Calculated properties

## amorphous Al$_{2}$O$_{3}$ with an amorphous HfO$_{2}$ overlayer, O atom (bonded to 3 Al at 1.78 to 2.01 Å and 1 Hf at 2.66 Å; 2.4 Å from the defect's centre; 1.5 Å into the amorphous Al2O3 from the interface) at an O vacancy (charge 0; 0.3 Å into the amorphous Al2O3 from the interface) in a stack
r2SCAN ΔSCF on HSE06 geometries results
remark: atoms' shifts narrowly missed their lab check; one small model of the interface
core-level O 1s binding-energy shift (relative to the mean line inside the amorphous Al2O3 without the defect): 0.24 eV

## elemental ruthenium (Ru) (P6$_{3}$/mmc), pair of carbon and nitrogen interstitials, 96-site supercell
PBEsol on rescaled r2SCAN geometries results
remark: not checked against measurements; may not be converged with the k-mesh
binding energy (of the most stable configuration found, positive if they attract): 0.017 eV

## otherwise Cl-covered Si(001)-2×1, reaction B(CH3)3(g) → B(CH3)2* + CH3* (dissociative adsorption) at the two atoms of one dimer (bare Si and bare Si), 2.36 nm² cell
RPBE//r2SCAN+rVV10 results
remark: r2SCAN+rVV10 missed its lab check on barriers
activation barrier (from the adsorbed state): 0.47 eV
transition-state energy (relative to the separated reactants): 0.84 eV
reverse barrier: 1.89 eV
overall barrier (largest rise from any state to a later one): 0.84 eV

## scission of the In-O bond of In(OH)$_{2}$(H$_{2}$O)-OSn(OH)$_{3}$ by H$_{3}$PO$_{4}$ in aqueous medium, with In(OH)$_{2}$(H$_{2}$O)-OSn(OH)$_{3}$ a cluster model of an oxide of In, Ga, Zn or Sn such as IGZO or ITO, 3 further explicit waters, etchant at 1 mol/L, a path on which the metal first binds the new group
ωB97M-V/SMD//B3LYP-D4 results
remark: this method missed its lab check; includes the metal's uptake of water; the metal may hold too few waters; forms with a further bridge, which can be much lower, were left out
electronic energy of the reactant complex relative to the separated reactants: -202.5 kJ/mol
electronic energy of the first transition state relative to the separated reactants (In-O forms): -195.3 kJ/mol

## free-standing (001) slab of polar orthorhombic (Pca21) HfO$_{2}$ with 6 cation layers, polar axis c, 1×2 cell, with 2 × (OH⁻ added on the positive face and H⁺ added on the negative face), doped with 2 N for O and 1 O vacancy per 52 Å² cell, dopants in the outermost cation layer at the polarization's negative face
LDA on r2SCAN+rVV10 geometries results
remark: not checked against measurements
solution energy (taking up NH3 and giving off H2O): 1.969 eV per N

## gas-phase dissociative ionization e⁻ + ScH(NEtMe)2 → Sc(NEtMe)2⁺ (rearranged) + H + 2 e⁻
r2SCAN-D4//ωB97X-D3(BJ) results
remark: not checked against measurements
thermochemical threshold energy at 0 K: 7.85 eV

## disilicon dinitride oxide (Si$_{2}$N$_{2}$O) (Cmc2$_{1}$), scandium replacing silicon, charge +1, spin 1, about C1 symmetry, nucleus: Si with 1 O at 1.59 Å and 3 N at 1.70 to 1.73 Å, 4.38 Å from the atom with the most spin
r2SCAN on HSE06 geometries results
remark: the isotropic part lacks core polarization
isotropic ²⁹Si hyperfine coupling a: 12.6 MHz
axial ²⁹Si hyperfine coupling b (A∥ = a + 2b): -0.13 MHz

## clean Ta(110), surface Ta atom (bonded to H and 10 Ta, and to P of the adsorbate; 0.1 Å above the adsorbate-free surface's top heavy atom; Ta-Ta 2.78 to 3.55 Å, Ta-adsorbate P 2.43 Å; one of 2 alike) beside reacted PH3 (split into P (on Ta) and 3 × H (on Ta)), coverage 0.81 per nm²
r2SCAN ΔSCF on r2SCAN+rVV10 geometries results
remark: its lab check passed, but had no case like this; other products may be lower
core-level Ta 4f7/2 binding energy (from the Fermi level, calibrated to one measured line): 21.94 eV
core-level Ta 4f7/2 binding-energy shift (relative to the substrate's own line): 0.37 eV
initial-state part of the Ta 4f7/2 shift (relative to the substrate's own line): 0.36 eV
final-state (screening) part of the Ta 4f7/2 shift (relative to the substrate's own line): 0.01 eV

## a-In–Ga–Zn–O with cation ratio In:Ga:Zn = 2:1:3, Zn atom (bonded to 4 O; 3.00 Å from the defect) at interstitial H (charge -1; as a hydroxyl; nearest metals Zn at 2.4 Å, Ga at 2.4 Å, In at 2.6 Å, In at 2.8 Å and Zn at 3.0 Å)
r2SCAN results
remark: not checked against measurements; a learned potential made the glass; metals trap two of the electrons, and in HSE06 such forms are almost never as stable as charge +1; without the cell's charged background, about 0.2 eV higher per unit of positive charge; with the core hole its sign may differ
initial-state Zn 1s binding-energy shift (relative to its element's mean in the defect-free film): -0.44 eV
initial-state Zn 1s binding-energy shift (relative to the same atom without the defect): -0.05 eV

## a single Ta adatom at an A step (with a square microfacet) of Pt(111)
transition-state theory on RPBE with PBEsol's prefactor results
remark: the same calculation in r2SCAN+rVV10 missed its lab check on barriers; the adatom is metastable, as it's lower once it enters or rearranges the surface
rate per path of descending the step by a hop (25 °C): 1.2e-10 s⁻¹
rate per path of descending the step by a hop (100 °C): 3.7e-06 s⁻¹
rate per path of descending the step by a hop (250 °C): 0.50 s⁻¹
rate per path of descending the step by a hop (400 °C): 350 s⁻¹

## diffusion of the pair of substitutional W and a vacancy on Al sites along the (211) twin boundary in θ-CuAl2
RPBE results
remark: not checked against measurements
segregation energy from the same defect in bulk CuAl2 (negative if bound): -0.99 eV

## cluster of 3 Al atoms on the bare RuAl(110) surface, lowest form found, unreacted with the surface
PBEsol results
remark: the same calculation in r2SCAN+rVV10 missed its lab check
binding energy per atom against isolated adatoms (positive if bound): 0.01 eV
energy to detach one atom as an isolated adatom: 0.01 eV
energy per atom relative to the bulk metal: -0.79 eV
binding energy per atom against free atoms (positive if bound): 4.60 eV

## (101)-oriented α-cristobalite SiO$_{2}$ with a single-silanol surface concentration of 4.9 × 10¹⁴ cm⁻², C atom (in C16H41N4Nb; bonded to 3 H and C; one of 9 alike) of reacted Nb(NtBu)(NEt2)3 (turned into C16H41N4Nb (with H2 from the slab, on O)), coverage 0.61 per nm²
HSE06 ΔSCF on r2SCAN+rVV10 geometries results
remark: not checked against measurements; other products may be lower
core-level C 1s binding-energy shift (relative to C bonded to 3 H and C in gaseous Nb(NtBu)(NEt2)3, a mean over 9 such atoms): 0.74 eV

## m-Hf$_{0.5}$Zr$_{0.5}$O$_{2}$ (110) slab in vacuum (P21/c, 8 cation layers), Hf and Zr in alternate planes, with 3 HCl taken up on each face per 38 Å² cell
LDA on r2SCAN+rVV10 geometries results
remark: not checked against measurements
surface energy (mean of both faces, relative to the crystal and free HCl at 0 K): -0.55 J/m2
energy relative to the bulk monoclinic (P21/c) phase and free HCl at 0 K: -163.0 meV per cation
energy of the crystal that it was cut from relative to the bulk monoclinic (P21/c) phase: 0.3 meV per cation
energy change from the bare film (per HCl taken up, negative if favorable): -1.738 eV

## surface reaction N$_{2}$H$_{4}$(ads) → NH$_{2}$NH(ads) + H(ads) on Ir(111) precovered with 1.9 ethylcyclopentadienyl groups per nm², 1.61 nm² cell
RPBE//rev-vdW-DF2 results
remark: the clean surface's cell may differ in width
energy of the transition state less that on the clean surface, both relative to the gas: 0.52 eV

## scandium- and hydrogen-doped Hf$_{0.5}$Zr$_{0.5}$O$_{2}$ in the nonpolar Pbcn o-phase (3.12% of cation sites and 1.56% of anion sites, respectively), stress-free, one quasi-random Zr16Hf15ScO63H cell
r2SCAN results
remark: not checked against measurements
shortest edge of the pseudocubic cell: 4.949 Å
middle edge of the pseudocubic cell: 5.226 Å
longest edge of the pseudocubic cell: 5.725 Å

## monoclinic zirconium(IV) oxide (P2$_{1}$/c), selenium replacing oxygen, charge -1, spin 1/2, on the O site with 3 Zr at a mean 2.09 Å, about C1 symmetry, nucleus: Zr with 6 O at 2.14 to 2.27 Å and 1 Se at 2.49 Å, with the most spin
HSE06 results
remark: not checked against measurements
quadrupole coupling eQVzz/h of ⁹¹Zr: -27.8 MHz
field-gradient asymmetry η: 0.74

## V_O in amorphous In-Sc-O (In:Sc = 5:1 at. ratio)
HSE06 results
remark: a learned potential made the glass; probably too shallow; leaves out levels buried in the valence band
standard deviation over sites of the filled Kohn-Sham defect level (charge 0): 0.23 eV

## platinum dialuminide (PtAl$_{2}$) (Fm$\bar{3}$m), fluorite-type structure, under a constant hydrostatic pressure of 4 GPa, in shear on (001) along [110], other stresses relaxed, stress and strain counted from the hydrostatic state
r2SCAN results
stiffness of the softest long-wavelength acoustic wave (at 7% shear strain): 18.5 GPa

## H interstitial near the interface of fully strained In$_{0.5}$Ga$_{0.5}$As on InP(001), 1.1 Å into the InP from interface 1, bonded to 1 P at charge +1, bonded to 2 In at charge -1
HISS results
remark: one site in one model; one charge is only metastable; its depth differs with its charge; the same calculation in HSE06 missed its lab check
transition level above valence band of In0.5Ga0.5As (+1/0): 1.33 eV
transition level above valence band of In0.5Ga0.5As (+1/-1): 1.01 eV

## hafnium(IV) silicate (HfSiO$_{4}$) (I4$_{1}$/amd), phosphorus replacing silicon adjacent to lanthanum replacing hafnium, charge -1, spin 1/2, about C1 symmetry, nucleus: O with 1 Si at 1.63 Å and 2 Hf at 2.11 to 2.26 Å, 3.21 Å from the atom with the most spin
HSE06 results
remark: this charge is never the stable one
net p spin on the atom (in its PAW sphere): 0.008 electrons

## amorphous oxide of In and Ga in the atomic ratio 3:1, Ga atom (bonded to 4 O; to 5 O without the defect; 2.41 Å from the defect) at an O vacancy (charge +2; the missing O was bonded to 2 In and 2 Ga; nearest metals Ga at 2.3 Å, In at 2.3 Å, Ga at 2.4 Å, In at 2.6 Å and Ga at 3.4 Å)
LAK on r2SCAN geometries results
remark: such values missed their lab check; a learned potential made the glass; includes a lasting rearrangement of the glass
quadrupole coupling C_Q of ⁷¹Ga: 17.2 MHz

## a-In–Ga–Zn–O with cation ratio In:Ga:Zn = 4:1:1, Ga atom (neighbours O at 1.91, 1.94, 1.97, 1.97 and 1.99 Å; nearest metal Zn at 3.00 Å), defect-free, quenched sample 5
HSE06 ΔSCF on r2SCAN geometries results
remark: not checked against measurements; a learned potential made the glass
core-level Ga 2p binding-energy shift (relative to its element's mean in the defect-free film): 0.17 eV

## (0001) face of wurtzite-structure ZnO after hydroxylation, carrying 5.6 OH bridges per nm², surface O atom (bonded to H and Zn, and to Ga of the adsorbate; 0.6 Å above the adsorbate-free surface's top heavy atom) beside the adsorbed product of the step O-Ga(NMe2)2* + H2O → O-Ga(NMe2)(OH)* + HNMe2 (earlier: Ga(NMe2)3 monomer binds at O-H and loses NMe2 as HNMe2), coverage 0.92 per nm²
PBEsol ΔSCF on r2SCAN+rVV10 geometries results
remark: its lab check passed, but had no case like this; the slab has an unscreened polarization field; the slab's own field lowers the top's lines by roughly 0.2 eV against the substrate's; the product may have lower forms
core-level O 1s binding energy (from the vacuum level of the adsorbate-free surface, calibrated to one measured line): 535.17 eV
core-level O 1s binding-energy shift (relative to the substrate's own line): 1.64 eV

## amorphous InGaZnO4 (cooled at 3 K/ps), Ga atom (bonded to 4 O; 3.30 Å from the defect) at an O vacancy holding two H (charge +2; as one H on metal and a hydroxyl; the missing O was bonded to 2 In and 2 Zn; nearest metals In at 2.1 Å, In at 2.1 Å, Zn at 2.2 Å, Zn at 2.5 Å and Ga at 3.4 Å)
LAK on r2SCAN geometries results
remark: such values missed their lab check; a learned potential made the glass
quadrupole coupling C_Q of ⁷¹Ga: 11.4 MHz

## Ta(CH$_{3}$)$_{2}$(NH)Cl$_{2}$* decomposition to Ta(CH$_{3}$)$_{2}$Cl$_{2}$* and NH* over the N-terminated (10$\bar{1}$1) facet of epsilon-TaN
harmonic transition-state theory on rev-vdW-DF2 results
remark: this method missed its lab check on barriers; the barrier may be far too high, as the path may not begin at the reactant's lowest pose; only an estimate, as no saddle converged
log10 of the forward rate constant in s⁻¹ (200 °C): 7.0
log10 of the forward rate constant in s⁻¹ (300 °C): 8.3
log10 of the forward rate constant in s⁻¹ (400 °C): 9.2
log10 of the backward rate constant in s⁻¹ (300 °C, per site at unit coverages): 3.7

## a shorted capacitor of polar (Pca21) Hf0.5Zr0.5O2 (001) between RuAl(110) electrodes, 8 cation planes thick, ordered alloy, CsCl-type RuAl strained to fit the film, abrupt single-domain model, polarization counted from cubic fluorite, with 1/2 N added for each outermost cation at its top interface, polarized toward the top interface, planes counted from the interface that the polarization points away from
r2SCAN+rVV10 results
remark: not checked against measurements
mean cation Bader charge in cation plane 1: 2.49 e
mean cation Bader charge in cation plane 2: 2.67 e
mean cation Bader charge in cation plane 3: 2.67 e
mean cation Bader charge in cation plane 4: 2.67 e
mean cation Bader charge in cation plane 5: 2.67 e
mean cation Bader charge in cation plane 6: 2.67 e

## wurtzite aluminium nitride, zirconium replacing aluminum adjacent to boron replacing aluminum, charge +1, atom: N with 1 B at 1.68 Å, 2 Al at 1.94 to 1.95 Å and 1 Zr at 2.07 Å, 1.7 Å from the defect
r2SCAN results
Bader charge of N (ground state): -2.12 e
change in the Bader charge of N (from the perfect crystal): 0.28 e

## amorphous Ga2O3, Ga atom (bonded to 4 O; 3.85 Å from the defect) at interstitial H (charge +1; as a hydroxyl; nearest metals Ga at 2.4 Å, Ga at 2.4 Å, Ga at 2.8 Å, Ga at 3.0 Å and Ga at 3.3 Å)
r2SCAN results
remark: not checked against measurements; a learned potential made the glass; without the cell's charged background, about 0.2 eV higher per unit of positive charge; with the core hole its sign may differ
initial-state Ga 1s binding-energy shift (relative to its element's mean in the defect-free film): 0.56 eV
initial-state Ga 1s binding-energy shift (relative to the same atom without the defect): 0.13 eV

## PtSSe on GaS with the S plane at the interface (S-Pt-Se upward), AbbA BaC stacking, sites lettered from the bottom, anions in capitals, strained to a common lattice
LDA results
remark: not checked against measurements
interlayer spacing between the facing atomic planes: 2.933 Å
electrostatic potential step (vacuum above minus below): 544.4 mV
interlayer shear mode of rigid layers: 15.4 cm-1
interlayer breathing mode of rigid layers: 30.8 cm-1

## a-In–Ga–Zn–O with cation ratio In:Ga:Zn = 1:2:1, O atom (bonded to 3 Ga; 2.66 Å from the defect) at an O vacancy (charge 0; the missing O was bonded to 1 In, 1 Ga and 1 Zn; nearest metals Ga at 1.6 Å, Zn at 1.8 Å, In at 2.5 Å, Zn at 3.2 Å and Ga at 3.3 Å)
r2SCAN results
remark: such values missed their lab check; a learned potential made the glass
quadrupole coupling C_Q of ¹⁷O: 4.99 MHz
field-gradient asymmetry η: 0.61

## Ba,Nb co-doped antipolar orthorhombic Pbca HfO$_{2}$ with 3.12% Ba and 6.25% Nb on the cation sites, stress-free, one quasi-random Hf29Nb2BaO64 cell
r2SCAN+rVV10 results
mean Bader charge of Nb: 2.88 e
mean Bader charge of Hf: 2.73 e
mean Bader charge of Ba: 1.54 e
mean Bader charge of O: -1.35 e